Computed values

At the r2SCAN level, Cl at an interstitial site in copper dialuminide (CuAl₂) in I4/mcm (most stable site, Cl next to 4 Al, Cl taken from HCl with release of H2) (remark: not checked against measurements) shows a solution energy (without zero-point energy) of 2.17 eV and a solution energy (with zero-point energy) of 2.17 eV.
According to HSE06, Mg at an interstitial site in hexagonal molybdenum disilicide (remark: this charge state isn't settled) has a distance from the Mg atom to its nearest neighbour, Si (charge +2) of 2.25 Å and a distance from the Mg atom to its nearest neighbour, Si (charge +1) of 2.27 Å.
At the r²SCAN with a full core hole level, an O atom (neighbours Zn at 1.95 Å (which has 4 O), In at 2.09 Å (5 O), In at 2.15 Å (6 O), Zn at 2.31 Å (5 O)) in amorphous 1:1:4 indium-gallium-zinc oxide (defect-free, quenched sample 1, 1 eV broadening, energy scale calibrated to ZnO's measured peak) (remark: not checked against measurements; a learned potential made the glass) shows a peak cross-section of the O K-edge absorption (1st of 4 peaks) of 0.94 Mb, a peak cross-section of the O K-edge absorption (2nd of 4 peaks) of 0.94 Mb, a peak cross-section of the O K-edge absorption (3rd of 4 peaks) of 0.36 Mb and a peak cross-section of the O K-edge absorption (4th of 4 peaks) of 0.40 Mb.
According to RPBE//rev-vdW-DF2, CH3CH2I adsorbed on Ir(111) precovered with 1.9 hfac per nm² (1.61 nm² cell, hfac: hexafluoroacetylacetonate) (remark: the same calculation in rev-vdW-DF2 missed its lab check on clean surfaces; the clean surface's cell may differ in width) has a change in adsorption energy from the clean surface (positive if weaker) of 0.68 eV.
At the r2SCAN level, a defect pair of a Mg substitutional on Zn and a Ga antisite on the Zn site in IGZO (InGaZnO₄) in P2/m (Ga and Zn ordered in rows, charge +1) (remark: such values missed their lab check) shows an initial-state O 1s binding-energy shift from the perfect crystal (one atom 1.0 Å from the defect's centre) of 0.44 eV, an initial-state O 1s binding-energy shift from the perfect crystal (one atom 2.5 Å from the defect's centre, the lower in value of 2 sorts there) of 0.59 eV, an initial-state O 1s binding-energy shift from the perfect crystal (one atom 2.5 Å from the defect's centre, the higher in value of 2 sorts there) of 0.77 eV, an initial-state O 1s binding-energy shift from the perfect crystal (mean over 2 atoms 2.6 Å from the defect's centre) of 0.03 eV, an initial-state O 1s binding-energy shift from the perfect crystal (one atom 2.7 Å from the defect's centre) of 0.48 eV and an initial-state O 1s binding-energy shift from the perfect crystal (one atom 2.8 Å from the defect's centre) of 0.80 eV.
According to HSE06, substitutional Mo on one S site with an adjacent S vacancy on the opposite side of free-standing monolayer 2H-MoS₂ has a most stable charge with Fermi level in mid gap of 0.00 e, a highest stable charge of 1 e and a lowest stable charge of -1 e.
According to harmonic transition-state theory on optB88-vdW//rev-vdW-DF2, the surface reaction CHCCHCHC_ads → CCHCHC_ads + CH_ads over Ru(101̄1) (remark: the same calculation in rev-vdW-DF2 missed its lab check on barriers) has a log10 of the forward rate constant in s⁻¹ (200 °C) of 6.3, a log10 of the forward rate constant in s⁻¹ (300 °C) of 7.5, a log10 of the forward rate constant in s⁻¹ (400 °C) of 8.3 and a log10 of the backward rate constant in s⁻¹ (300 °C, per site at unit coverages) of -1.0.
According to ωB97M-V/SMD//B3LYP-D4, the aqueous cleavage of the Si-Si bond of Si(SiH3)F2-SiH3 (a cluster model of silicon) by F⁻ (3 further explicit waters, etchant at 1 mol/L, associative path) (remark: this method missed its lab check) has a gas-phase electronic part of the Gibbs energy barrier at 25 °C of 67.0 kJ/mol, a continuum solvation part of the Gibbs energy barrier at 25 °C of -4.7 kJ/mol, a zero-point part of the Gibbs energy barrier at 25 °C of -5.7 kJ/mol, a thermal enthalpy part of the Gibbs energy barrier at 25 °C of -2.0 kJ/mol and an entropic (-TΔS) part of the Gibbs energy barrier at 25 °C of 2.0 kJ/mol.